r2SCAN+rVV10 run on triclinic AgVP2Se6 (P1) finished: calculated density = 4.91 g/cm^3, energy relative to the most stable decomposition products = -24 meV atom⁻¹, crystal binding energy relative to isolated atoms = 3.51 eV per atom
r²SCAN run on AgZnAuSiTe4 (I-4) finished: calculated density = 6.40 g/cm^3, energy relative to the most stable decomposition products = 40 meV atom⁻¹, crystal binding energy relative to isolated atoms = 2.88 eV per atom
r²SCAN run on monoclinic HgBe3I8 (Cc) finished: calculated density = 2.26 g/cm^3, energy relative to the most stable decomposition products = 22 meV atom⁻¹, crystal binding energy relative to isolated atoms = 2.40 eV per atom
r²SCAN run on tetragonal Cu2BeSiS4 (P-42m) finished: calculated density = 3.66 g/cm^3, crystal binding energy relative to isolated atoms = 4.21 eV per atom
r²SCAN run on rhombohedral InGeSe (R-3m) finished: calculated density = 5.23 g/cm^3, energy relative to the most stable decomposition products = 6 meV atom⁻¹, crystal binding energy relative to isolated atoms = 3.38 eV per atom
r²SCAN run on Ba6IrSb (R3) finished: calculated density = 4.11 g/cm^3, energy relative to the most stable decomposition products = 115 meV atom⁻¹, crystal binding energy relative to isolated atoms = 3.18 eV per atom, DOS at EF = 0.56 per eV per atom
r2SCAN+rVV10 run on trigonal Al2VS4 (P-3m1) finished: calculated density = 2.77 g/cm^3, energy relative to the most stable decomposition products = 15 meV atom⁻¹, crystal binding energy relative to isolated atoms = 4.80 eV per atom
r²SCAN run on hexagonal ScBC (P6_3/mmc) finished: calculated density = 4.20 g/cm^3, energy relative to the most stable decomposition products = 45 meV atom⁻¹, crystal binding energy relative to isolated atoms = 6.60 eV per atom, DOS at EF = 0.12 per eV per atom
r²SCAN run on MnBeB3 (Pmn21) finished: calculated density = 4.26 g/cm^3, energy relative to the most stable decomposition products = 100 meV atom⁻¹, crystal binding energy relative to isolated atoms = 5.27 eV per atom, DOS at EF = 0.01 per eV per atom
r2SCAN+rVV10 run on rhombohedral CdTe2 (R-3m) finished: calculated density = 5.98 g/cm^3, energy relative to the most stable decomposition products = 162 meV atom⁻¹, crystal binding energy relative to isolated atoms = 2.30 eV per atom, DOS at EF = 0.18 per eV per atom
r²SCAN run on wurtzite CoO (P6_3mc) finished: calculated density = 5.40 g/cm^3, crystal binding energy relative to isolated atoms = 4.89 eV per atom [experiment: CoO (Fm-3m): density = 6.44 g/cm³ (single crystal, 298 K), cohesive energy = 911.8 kJ/mol (298.15 K, atomisation enthalpy at 298 K)]
r²SCAN run on cubic YOs2 (Fd-3m) finished: calculated density = 14.51 g/cm^3, crystal binding energy relative to isolated atoms = 7.07 eV per atom, DOS at EF = 1.046 per eV per atom
r2SCAN+rVV10 run on monoclinic In2Se3 (P2_1) finished: calculated density = 5.93 g/cm^3, energy relative to the most stable decomposition products = -20 meV atom⁻¹, crystal binding energy relative to isolated atoms = 3.35 eV per atom [experiment: In2Se3 (hexagonal): density = 5.8 g/cm³ (298 K); In2Se3 (phase not stated): cohesive energy = 3.05 eV per atom (heats of formation)]
r²SCAN run on rhombohedral KDyS2 (R-3m) finished: calculated density = 4.28 g/cm^3, energy relative to the most stable decomposition products = -209 meV atom⁻¹
r²SCAN run on rhombohedral TeSe2 (R-3) finished: calculated density = 5.35 g/cm^3, energy relative to the most stable decomposition products = 24 meV atom⁻¹, crystal binding energy relative to isolated atoms = 2.43 eV per atom
r²SCAN run on tetragonal Sc4O5F2 (I4cm) finished: calculated density = 3.88 g/cm^3, energy relative to the most stable decomposition products = 59 meV atom⁻¹, crystal binding energy relative to isolated atoms = 6.83 eV per atom